First-principles data

Crystal	Functional	Remark	Segregation energy from the same defect in bulk RuAl (negative if bound) [eV]
in-plane migration of the substitutional Mn plus Ru-site vacancy pair along the Σ3 (111)[1-10] symmetric tilt boundary of RuAl with the CsCl structure	DFT (PBEsol)	not checked against measurements	-0.88